Computed values

DFT-r2SCAN predicts that the neutral Xe_i defect in MgIn2SnO6 [R3, #146] (40-atom host supercell) has a largest shift of a host atom of 0.922 Å.
DFT (LDA) predicts that the neutral Ru_Al defect (next to 4 Al and 4 Ru) in TiRuAl2 [F-43m, #216] (32-atom host supercell) (remark: doubtful: a missing or small moment may come from starting with too little spin, or none) has a net spin moment of the cell of 0.000 μB and a largest spin moment on one atom of 0.000 μB.
DFT-PBEsol predicts that a (100)-oriented surface of MgAg2GeSe4 [I-4, #82] (14.8 Å thin film) has an ionization energy of 5.96 eV.
DFT (LDA) gives InGa2AlSb4 [I-42m] a theoretical gap between filled and empty levels of 0.000 eV.
PET-OMat-S (machine-learned potential) predicts that the Sc_Ta defect in TiTaMoRu [F-43m, #216] (1 out of 8) has a substitution energy of 0.92 eV.
DFT-HSE06 predicts that a (100) film of AgCu4Al2 (about 8 Å thick (on the ordered crystal's own axes)) has a work function of 4.02 eV.
DFT-HSE06 predicts that the Re_Nb defect in monoclinic wolframite scandium orthoniobate (with 25% rhenium) (remark: doubtful) has a largest spin moment on one atom of 1.056 μB.
HISS predicts that a (11-20)-oriented surface of LiBaInCl6 [P312, #149] (13.1 Å thin film) has a theoretical band gap of 5.10 eV.
DFT-HSE06 gives the S_O defect (site 5 of 8) in BaHf2O5 [C2/m, #12] (1 out of 30) (remark: doubtful: it includes the strain energy of another functional's geometry) a substitution energy of 2.98 eV.
Experiment gives KCrS2 (R-3m) an ordered moment of 3.04 μB (for Cr, powder neutron diffraction). B3PW91 predicts that potassium chromium disulfide (KCrS2) [R3m, #160] has a theoretical widest gap near the Fermi level of 2.710 eV, a theoretical gap between filled and empty levels of 2.710 eV and a largest spin moment on one atom of 3.073 μB.
HSE12 predicts that P substituting for B in Ta2FeB2 [P4/mbm] (1 in 12) has a density of states within about 0.4 eV of the Fermi level of 0.184 states/eV per atom, a spin polarisation near the Fermi level of -10.89 % and a largest spin moment on one atom of 2.903 μB.
DFT-PBEsol gives Mg4Zn11FeSe8Te8 [P3m1, #156] a largest spin moment on one atom of 3.138 μB.
HSE12s predicts that the (001) surface of LaFeSi2 [Cmcm] (10.0 Å film) (remark: doubtful: it includes the strain energy of another functional's geometry) has a surface energy of -0.17 J/m2.
HISS predicts that a (100)-oriented surface of Pd3Zn2O8 [C2/m, #12] (9.4 Å thin film) has an electron affinity of 4.79 eV.
DFT-HSE06 gives a (010)-oriented film of Au5Cu (film thickness ca. 8 Å, Miller–Bravais indices {11-20} in the underlying hexagonal lattice) a theoretical band gap of 0.00 eV.
DFT-r2SCAN gives the O_N defect (site 5 of 7) in Sc4InGa2N7 [I4mm, #107] (with 14.3% oxygen) a theoretical widest gap near the Fermi level of 1.047 eV and a theoretical gap between filled and empty levels of 0.000 eV.